First-principles data

crystal & symmetry & system & theory & remark & result \\
\hline
hydroxylated hexagonal La2O3(0001), with 10.0 OH per nm² & - & F atom (bonded to La of the surface; accepting 2 H bonds from O) of reacted ClF3 (split into ClF2 (on La) and F (on La)), coverage 0.83 per nm² & r²SCAN on r²SCAN+rVV10 geometries & one of several forms of this termination; the surface is metastable, as it has a lower form; other products may be lower & Bader charge of F (ground state) -0.69 e \\
bare Al(111) surface & - & ordered monolayer of the phosphonic acid C6H7O3P (R-PO(OH)2 → RPO3* + H2, R = phenyl), 4.15 molecules per nm², 2 per cell & BEEF-vdW on rev-vdW-DF2 geometries & not checked against measurements; a thicker slab binds a little more weakly & reaction energy per molecule (from the uncoated surface and the gas, negative if favourable) -3.27 eV \\
reaction Ir(hfac)(CO)2* + O* → Ir(hfac)(CO)* + CO2* on Ir(211) & - & hfac: hexafluoroacetylacetonate & harmonic transition-state theory on rev-vdW-DF2 & this method missed its lab check on barriers; only an estimate, as no saddle converged & log10 of the forward rate constant in s⁻¹ (200 °C, per site at unit coverages) -6.6; log10 of the forward rate constant in s⁻¹ (300 °C, per site at unit coverages) -3.2; log10 of the forward rate constant in s⁻¹ (400 °C, per site at unit coverages) -0.7; log10 of the backward rate constant in s⁻¹ (300 °C, per site at unit coverages) 1.6 \\
monoclinic (P21/c) Hf0.5Zr0.5O2 with Si on 3.12% of the cation sites and Ce on 3.12% of the cation sites & - & stress-free, one quasi-random Hf15Zr15SiCeO64 cell & r2SCAN & not checked against measurements & energy relative to the polar Pca21 phase -46.2 meV per formula unit \\
h-BN & P63/mmc & Al on B's site next to O on N's site, at the measured lattice, charge 0, spin 1/2, about Cs symmetry, nucleus: B with 3 N at 1.44 to 1.45 Å, 2.51 Å from the atom with the most spin, mean of 2 alike & DD-PBE0 on HSE06 geometries & - & isotropic ¹¹B hyperfine coupling a -1.05 MHz; axial ¹¹B hyperfine coupling b (A∥ = a + 2b) -0.76 MHz; quadrupole coupling eQVzz/h of ¹¹B 3.66 MHz; net spin on the atom (in its Voronoi cell) 0.012 electrons \\
CH₂CH(CH₂)NC(CH₂)NC(CH₂)CH₂* dissociation to CH₂C(CH₂)NC(CH₂)N* and CH₂CHCH₂* on the mixed Ni/Si termination of NiSi(010) (b < a < c setting) & - & - & harmonic transition-state theory on rev-vdW-DF2 & this method missed its lab check on barriers; the surface itself rearranges & log10 of the backward rate constant in s⁻¹ (300 °C, per site at unit coverages) 6.5 \\
first transition state in the aqueous cleavage of the Si-O bond of SiF3-OSn(OH)3 (a cluster model of a silicate of Sn) by HF & - & 3 further explicit waters, etchant at 1 mol/L, associative path; at this point: Si-F forms and H transfer & B3LYP-D4/C-PCM & - & Si-O distance (bond to the leaving group) 1.583 Å; magnitude of the imaginary frequency 172 cm-1; Si-F distance (forming bond) 2.285 Å; angle between the forming bond and the bond to the leaving group 85 degrees \\
diamond cubic Si & - & Crᵢ-Al_Si associate, charge 0, C3v symmetry, atom: the defect's Al, with 4 Si and 1 Cr as neighbours & PBEsol at r²SCAN's lattice & - & single-atom (Einstein) wavenumber (stiffest axis, with all other atoms held, 64-site cell, one k-point) 424 cm-1 \\
a-InGaZnO₄ & - & H atom (neighbours Zn at 1.69 Å (which has 4 O), In at 1.83 Å (5 O); nearest O at 2.58 and 2.60 Å) at an O vacancy holding one H (charge -1; as H on metal; the missing O was bonded to 3 In and 1 Zn; nearest metals In at 2.1 Å, In at 2.1 Å, In at 2.4 Å, Zn at 2.4 Å and Zn at 3.0 Å) & r2SCAN & such values missed their lab check, which had only other elements; a learned potential made the glass; it may ionize in a larger cell; metals trap two of the electrons, and in HSE06 such forms are almost never as stable as charge +1 & quadrupole coupling C_Q of ²H 0.048 MHz; field-gradient asymmetry η 0.74 \\
amorphous 1:3:6 indium-gallium-zinc oxide & - & O atom (bonded to 2 Ga and 2 Zn; 3.52 Å from the defect) at an O vacancy holding two H (charge +2; as one H on metal and a hydroxyl; the missing O was bonded to 1 Ga and 3 Zn; nearest metals Ga at 1.6 Å, Zn at 2.1 Å, Zn at 2.1 Å, Zn at 2.6 Å and In at 3.4 Å) & r2SCAN & not checked against measurements; a learned potential made the glass; without the cell's charged background, about 0.2 eV higher per unit of positive charge; with the core hole its sign may differ & initial-state O 1s binding-energy shift (relative to its element's mean in the defect-free film) 1.09 eV; initial-state O 1s binding-energy shift (relative to the same atom without the defect) -0.03 eV \\
bond-breaking step CH₃CH₂I* → CH₂CH₂I* + hydrogen adatom on ruthenium (0001) with a preadsorbed C₂H₅ density of 4.9 nm⁻² & - & 1.02 nm² cell & rev-vdW-DF2 & this method missed its lab check on clean surfaces' barriers; the layer has a lower arrangement that the search missed; the barrier may be too high, as the path starts above the reactants' lowest state; the search may have missed a lower arrangement of the layer; the clean surface's value is doubtful & energy of the transition state less that on the clean surface, both relative to the gas 1.59 eV \\
alpha-Al₂O₃ & - & Ga_Al-C_Al associate, charge +2, spin 1/2, about C1 symmetry, nucleus: O with 3 Al at 1.86 to 2.02 Å, with the most spin & HSE06 & - & isotropic ¹⁷O hyperfine coupling a -51.2 MHz; axial ¹⁷O hyperfine coupling b (A∥ = a + 2b) -118 MHz; quadrupole coupling eQVzz/h of ¹⁷O -12.3 MHz; field-gradient asymmetry η 0.26; net spin on the atom (in its Voronoi cell) 0.758 electrons; net s spin on the atom (in its PAW sphere) 0.012 electrons \\
4H-SiC & - & Oᵢ-Cᵢ associate, 4H polytype, charge -2, C1 symmetry, atom: the defect's C, with 1 O, 1 C and 2 Si as neighbours & r2SCAN & - & single-atom (Einstein) wavenumber (stiffest axis, with all other atoms held) 1117 cm-1; single-atom (Einstein) wavenumber (middle axis, with all other atoms held) 828 cm-1; single-atom (Einstein) wavenumber (softest axis, with all other atoms held) 669 cm-1 \\
Ti diffusion along the Σ3(112)[11̄0] symmetric tilt GB in bcc Mo & - & - & r2SCAN & this method missed its lab check & energy of the substitutional Ti above the most stable state of Ti there 0.00 eV; energy of the pair of substitutional Ti and a vacancy on Mo sites above the most stable state of Ti there 2.71 eV \\
β-Si3N4 & P63/m & P on Si's site next to Ti on Si's site, charge +1, atom: P with 4 N at 1.62 to 1.67 Å, part of the defect & r²SCAN ΔSCF & such values missed their lab check, which had only other elements & core-level P 2p binding-energy shift (relative to P on Si's site at charge +1) -0.22 eV; initial-state part of the P 2p shift (relative to P on Si's site at charge +1) -0.20 eV; final-state (screening) part of the P 2p shift (relative to P on Si's site at charge +1) -0.02 eV \\
hydroxyl-covered anatase TiO₂(001) with a terminal OH density of 4.7 × 10¹⁴ cm⁻² & - & surface O atom (bonded to Ti, and to Si of the adsorbate; accepting an H bond from O; 0.1 Å above the adsorbate-free surface's top heavy atom) beside the adsorbed product of the step O-H* + SiH2(NEt2)2 → O-SiH2(NEt2)* + HNEt2, coverage 0.78 per nm² & r²SCAN+rVV10 & the real surface's full reconstruction is left out; the product may have lower forms & bond length O-Ti 1.83 Å; bond length O-Si (to the adsorbate) 1.68 Å; hydrogen-bond length from H to its acceptor (accepted from O) 1.64 Å \\